DFT results

Al$_{2}$O$_{3}$ on the cation-terminated In$_{0.5}$Ga$_{0.5}$As(001) surface, Ga atom (bonded to 1 O at 1.89 Å, 1 Cl at 2.26 Å and 2 As at 2.45 to 2.53 Å; bonded to the added Cl; 0.6 Å into the In0.5Ga0.5As from the interface) at a Ga dangling bond (backed by two As and one O) with added Cl (charge 0; 0.1 Å into the In0.5Ga0.5As from the interface) in a stack
functional: PBEsol ΔSCF on HSE06 geometries
remark: atoms' shifts narrowly missed their lab check; one small model of the interface; the alloy is an ordered stand-in
change in the same atom's Ga 2p binding energy on introducing the defect: 0.45 eV
Ga 2p binding-energy shift excluding final-state screening, vs. the same atom with no defect: 0.39 eV
core-hole screening contribution to the Ga 2p shift with respect to the same atom in the absence of the defect: 0.06 eV

amorphous InGaO_x (In/Ga = 1/2), Ga atom (neighbours O at 1.84, 1.85, 1.88, 1.95 and 2.07 Å; nearest metal Ga at 2.84 Å), defect-free, melt-quenched sample 4
functional: LAK ΔSCF on r²SCAN geometries
remark: not checked against measurements; a learned potential made the glass
Ga 2p chemical shift in binding energy, referenced to the average of all Ga sites in the defect-free film: -0.19 eV